Simulation summary

r2SCAN+D4 run on SbSe2 (C2/m), two-dimensional crystal, 4 layers finished: IP = 5.0 eV